water-solvated [Zr(OH)4(H2O)2] complex, distorted octahedral, S = 0 | B3LYP-D4/C-PCM with no outer waters | shortest Zr–O(hydroxide) distance 2.015 angstrom | maximum Zr–OH bond distance 2.061 angstrom | length of the shortest Zr–OH₂ bond 2.362 angstrom | longest Zr–OH2 bond length 2.386 angstrom